{"compound": "TlYSe2", "space_group": "No. 166", "method": "HSE06", "calculated band gap E_g [eV]": 1.75}
{"compound": "PbSi2O6", "space_group": "No. 162", "method": "r2SCAN+rVV10", "calculated band gap E_g [eV]": 1.65}
{"compound": "antiperovskite La3AlC", "method": "r2SCAN+rVV10", "calculated band gap E_g [eV]": 0.00}
{"compound": "TbSc2Ni3Sb3", "space_group": "No. 119", "method": "PBEsol", "remark": "4f levels left out", "calculated band gap E_g [eV]": 0.24}
{"compound": "scheelite-type CsTcO4", "space_group": "I41/a", "method": "HSE06", "calculated band gap E_g [eV]": 5.06}
{"compound": "ThSiTe", "space_group": "No. 139", "method": "r2SCAN+rVV10", "calculated band gap E_g [eV]": 0.00}
{"compound": "Ta2TcRhAs2", "space_group": "No. 11", "method": "PBEsol", "calculated band gap E_g [eV]": 0.00}
{"compound": "monteponite (CdO)", "experiment": "optical gap = 2.1 eV (mostly optical data, may exceed electronic gap)", "method": "HSE06", "calculated band gap E_g [eV]": 0.93}
{"compound": "rock-salt SrSe", "space_group": "No. 225", "experiment": "band gap = 3.81 eV (NaCl structure, 2 K, indirect, X-Gamma)", "method": "r2SCAN", "calculated band gap E_g [eV]": 2.67}
{"compound": "BaMg2I6", "space_group": "No. 162", "method": "r2SCAN+rVV10", "calculated band gap E_g [eV]": 4.02}
{"compound": "Cu2WTe4", "space_group": "I-42m", "method": "HSE06", "calculated band gap E_g [eV]": 1.11}
{"compound": "Be4P6N12S", "space_group": "Cm", "method": "HSE06", "calculated band gap E_g [eV]": 4.66}
{"compound": "KCuNb2O6", "space_group": "C2/m", "method": "HSE06", "calculated band gap E_g [eV]": 3.11}
{"compound": "LiB", "space_group": "No. 166", "method": "r2SCAN+rVV10", "calculated band gap E_g [eV]": 0.00}
{"compound": "FeTiTe", "space_group": "F-43m", "method": "HSE06", "calculated band gap E_g [eV]": 2.03}
{"compound": "B4O5S", "space_group": "No. 2", "method": "r2SCAN+rVV10", "calculated band gap E_g [eV]": 5.15}
{"compound": "LaZnSb2", "space_group": "No. 129", "method": "r2SCAN+rVV10", "calculated band gap E_g [eV]": 0.00}
{"compound": "KSc2F7", "space_group": "No. 65", "method": "PBEsol", "calculated band gap E_g [eV]": 5.90}
{"compound": "SrBe3O4", "space_group": "P-62c", "method": "HSE06", "calculated band gap E_g [eV]": 5.75}
{"compound": "BeWN2", "space_group": "P63/mmc", "method": "r2SCAN", "calculated band gap E_g [eV]": 0.95}
{"compound": "La2MgIr", "space_group": "No. 225", "method": "PBE", "calculated band gap E_g [eV]": 0.00}
{"compound": "Pb2ZnTeO6", "space_group": "No. 148", "method": "r2SCAN", "calculated band gap E_g [eV]": 2.02}
{"compound": "Li2PbF6", "space_group": "No. 162", "method": "HSE06", "calculated band gap E_g [eV]": 5.37}
{"compound": "alpha-ZrNI", "space_group": "Pmmn", "method": "HSE06", "calculated band gap E_g [eV]": 2.15}
{"compound": "TaV2SbO10", "space_group": "No. 14", "method": "HSE06", "calculated band gap E_g [eV]": 4.13}
{"compound": "Y2TiSnO7", "space_group": "No. 74", "method": "an optimally tuned hybrid with spin-orbit coupling", "calculated band gap E_g [eV]": 5.08}
{"compound": "YGaGeO5", "space_group": "No. 55", "method": "HSE06", "calculated band gap E_g [eV]": 5.32}
{"compound": "K2ZnO2", "space_group": "No. 72", "method": "an optimally tuned hybrid with spin-orbit coupling", "calculated band gap E_g [eV]": 4.93}
{"compound": "1T-TiS2", "space_group": "No. 164", "experiment": "band gap = 0.17 eV (1T)", "method": "rev-vdW-DF2", "calculated band gap E_g [eV]": 0.00}
{"compound": "LiTa3O8", "space_group": "No. 15", "method": "HSE06", "calculated band gap E_g [eV]": 4.98}
{"compound": "Ca2BiF", "space_group": "P21/c", "method": "HSE06", "calculated band gap E_g [eV]": 1.56}
{"compound": "RhSbTe", "space_group": "No. 198", "method": "r2SCAN", "calculated band gap E_g [eV]": 0.53}